First-principles data

## orthorhombic Ba$_4$Cu$_3$In (space group Pmm2, no. 25)
r²SCAN results
electrons per atom (filled shells, Ba 5p): 6.0
band centre from the Fermi level (filled shells, Ba 5p): -14.30 eV
electrons per atom (filled shells, Cu 3d): 9.9
band centre from the Fermi level (filled shells, Cu 3d): -2.73 eV
electrons per atom (filled shells, In 5s): 1.6
band centre from the Fermi level (filled shells, In 5s): -5.18 eV

## tetragonal NdNiSb$_2$ (space group P4/nmm, no. 129)
r²SCAN results
electrons per atom (filled shells, Sb 5p): 3.5
band centre from the Fermi level (filled shells, Sb 5p): -3.15 eV

## NaCaRhH6 (space group F-43m)
r²SCAN results
electrons per atom (filled shells, Rh 4d): 8.4
band centre from the valence band top (filled shells, Rh 4d): -0.96 eV
electrons per atom (filled shells, H 1s): 1.3
band centre from the valence band top (filled shells, H 1s): -1.73 eV

## orthorhombic HfCuGe (space group Pnma, no. 62)
r²SCAN results
electrons per atom (filled shells, Ge 4p): 3.3
band centre from the Fermi level (filled shells, Ge 4p): -3.80 eV

## monoclinic Ba$_2$Au$_6$ZnBi (space group C2/m, no. 12)
r²SCAN results
electrons per atom (filled shells, Ba 5p): 6.0
band centre from the Fermi level (filled shells, Ba 5p): -13.99 eV
electrons per atom (filled shells, Au 5d): 9.8
band centre from the Fermi level (filled shells, Au 5d): -4.49 eV
electrons per atom (filled shells, Zn 3d): 10
band centre from the Fermi level (filled shells, Zn 3d): -7.58 eV

## La2InGe2 (space group Pbam)
r²SCAN results
electrons per atom (filled shells, La 5d): 2.1
band centre from the Fermi level (filled shells, La 5d): -2.17 eV
electrons per atom (filled shells, La 4f): 0.2
band centre from the Fermi level (filled shells, La 4f): -1.55 eV
electrons per atom (filled shells, In 5s): 1.3
band centre from the Fermi level (filled shells, In 5s): -5.08 eV

## monoclinic Y$_2$Mg$_3$Rh$_2$ (space group C2/m, no. 12)
r²SCAN results
electrons per atom (filled shells, Y 4d): 2.1
band centre from the Fermi level (filled shells, Y 4d): -2.08 eV
electrons per atom (filled shells, Rh 4d): 8.7
band centre from the Fermi level (filled shells, Rh 4d): -2.34 eV

## hexagonal Ba$_5$Al$_5$Ge (space group P$\bar{6}$m2, no. 187)
r²SCAN results
electrons per atom (filled shells, Ba 5p): 6.0
band centre from the Fermi level (filled shells, Ba 5p): -14.02 eV
electrons per atom (filled shells, Al 3p): 2.6
band centre from the Fermi level (filled shells, Al 3p): -2.16 eV
electrons per atom (filled shells, Ge 4s): 1.8
band centre from the Fermi level (filled shells, Ge 4s): -6.98 eV

## Ta2BAs (space group P63/mmc)
r²SCAN results
electrons per atom (filled shells, As 4p): 3.6
band centre from the Fermi level (filled shells, As 4p): -3.93 eV

## tetragonal Sr$_2$Sc$_4$As$_3$O$_2$ (space group I4/mmm, no. 139)
r²SCAN results
electrons per atom (filled shells, Sc 3d): 1.7
band centre from the Fermi level (filled shells, Sc 3d): -3.09 eV
electrons per atom (filled shells, As 4s): 1.6
band centre from the Fermi level (filled shells, As 4s): -11.60 eV
electrons per atom (filled shells, As 4p): 4.4
band centre from the Fermi level (filled shells, As 4p): -3.51 eV

## monoclinic RbNa$_3$Ag$_2$Bi$_2$ (space group Pm, no. 6)
r²SCAN+rVV10 results
electrons per atom (filled shells, Bi 6p): 4.4
band centre from the valence band top (filled shells, Bi 6p): -1.15 eV

## tetragonal LaZn$_2$Ga$_2$ (space group I4/mmm, no. 139)
r²SCAN results
electrons per atom (filled shells, La 5d): 2.4
band centre from the Fermi level (filled shells, La 5d): -2.31 eV
electrons per atom (filled shells, La 4f): 0.2
band centre from the Fermi level (filled shells, La 4f): -1.58 eV
electrons per atom (filled shells, Zn 3d): 9.9
band centre from the Fermi level (filled shells, Zn 3d): -7.50 eV

## cubic CeIrSi (space group P2$_1$3, no. 198)
r²SCAN results
electrons per atom (filled shells, Ce 5d): 2.0
band centre from the Fermi level (filled shells, Ce 5d): -2.48 eV
electrons per atom (filled shells, Ce 4f): 1.2
band centre from the Fermi level (filled shells, Ce 4f): -0.35 eV
electrons per atom (filled shells, Ir 5d): 8.1
band centre from the Fermi level (filled shells, Ir 5d): -3.03 eV

## Nb3NiAl3Si2 (space group P-62m)
r²SCAN results
electrons per atom (filled shells, Nb 4d): 4.6
band centre from the Fermi level (filled shells, Nb 4d): -2.62 eV
electrons per atom (filled shells, Ni 3d): 8.9
band centre from the Fermi level (filled shells, Ni 3d): -2.77 eV
electrons per atom (filled shells, Al 3p): 2.2
band centre from the Fermi level (filled shells, Al 3p): -4.38 eV

## K3EuSi2O7 (space group P63/mmc)
r²SCAN results
electrons per atom (filled shells, K 3p): 6.0
band centre from the valence band top (filled shells, K 3p): -12.37 eV
electrons per atom (filled shells, Eu 5d): 1.3
band centre from the valence band top (filled shells, Eu 5d): -2.85 eV
electrons per atom (filled shells, Eu 4f): 6.2
band centre from the valence band top (filled shells, Eu 4f): -0.79 eV

## TiCu4ZnGa2 (space group P4/mmm)
r²SCAN results
electrons per atom (filled shells, Ga 4s): 1.3
band centre from the Fermi level (filled shells, Ga 4s): -7.37 eV
electrons per atom (filled shells, Ga 4p): 3.1
band centre from the Fermi level (filled shells, Ga 4p): -3.69 eV

## triclinic C$_{13}$H$_{10}$AgF$_3$N$_4$O$_3$S (space group P$\bar{1}$, no. 2)
r²SCAN+rVV10 results
electrons per atom (filled shells, Ag 4d): 9.8
band centre from the valence band top (filled shells, Ag 4d): -2.14 eV
electrons per atom (filled shells, C 2p): 2.6
band centre from the valence band top (filled shells, C 2p): -5.71 eV
electrons per atom (filled shells, O 2p): 4.8
band centre from the valence band top (filled shells, O 2p): -3.70 eV

## orthorhombic La$_3$PuO$_7$ (space group Cmcm, no. 63)
r²SCAN+U results
electrons per atom (filled shells, Pu 5f): 4.6
band centre from the valence band top (filled shells, Pu 5f): -1.66 eV
electrons per atom (filled shells, O 2p): 4.7
band centre from the valence band top (filled shells, O 2p): -2.10 eV

## tetragonal Ca$_2$YbSbBr$_3$ (space group P4/mmm, no. 123)
r²SCAN+rVV10 results
electrons per atom (filled shells, Sb 5p): 4.7
band centre from the valence band top (filled shells, Sb 5p): -2.55 eV
electrons per atom (filled shells, Br 4p): 5.6
band centre from the valence band top (filled shells, Br 4p): -5.41 eV

## tetragonal MnPd$_7$Sb$_2$As$_2$ (space group I4/mmm, no. 139)
r²SCAN results
electrons per atom (filled shells, Mn 3d): 5.4
band centre from the Fermi level (filled shells, Mn 3d): -2.97 eV
electrons per atom (filled shells, Pd 4d): 9.3
band centre from the Fermi level (filled shells, Pd 4d): -3.28 eV
electrons per atom (filled shells, Sb 5s): 1.7
band centre from the Fermi level (filled shells, Sb 5s): -9.24 eV

## Pt7InSb2 (space group I4/mmm)
r²SCAN results
electrons per atom (filled shells, Sb 5s): 1.6
band centre from the Fermi level (filled shells, Sb 5s): -10.57 eV
electrons per atom (filled shells, Sb 5p): 3.2
band centre from the Fermi level (filled shells, Sb 5p): -4.84 eV

## triclinic Cs2UCl4F2 (space group P-1)
r²SCAN+U results
electrons per atom (filled shells, Cs 5p): 6.0
band centre from the valence band top (filled shells, Cs 5p): -7.46 eV
electrons per atom (filled shells, U 6d): 1.4
band centre from the valence band top (filled shells, U 6d): -4.02 eV
electrons per atom (filled shells, U 5f): 2.7
band centre from the valence band top (filled shells, U 5f): -0.98 eV

## Hf3Zr3TaN8 (space group R-3m)
r²SCAN results
electrons per atom (filled shells, Hf 5d): 2.2
band centre from the Fermi level (filled shells, Hf 5d): -4.85 eV
electrons per atom (filled shells, Zr 4d): 2.4
band centre from the Fermi level (filled shells, Zr 4d): -4.24 eV
electrons per atom (filled shells, Ta 5d): 2.8
band centre from the Fermi level (filled shells, Ta 5d): -5.41 eV

## LiTl3Ce2Se6 (space group C2/m)
r²SCAN+rVV10 results
electrons per atom (filled shells, Tl 6s): 1.9
band centre from the valence band top (filled shells, Tl 6s): -4.24 eV
electrons per atom (filled shells, Tl 6p): 1.0
electrons per atom (filled shells, Ce 5d): 2.2
electrons per atom (filled shells, Ce 4f): 1.0
band centre from the valence band top (filled shells, Ce 4f): -0.96 eV